DFT-r2SCAN predicts that Ti<sub>2</sub>NbIn (P4/mmm, No. 123) has a volume of 18.1 Å³ per atom.
DFT-HSE06 predicts that Na<sub>3</sub>TlF<sub>6</sub> (R3, No. 146) has a calculated least direct gap of 5.51 eV.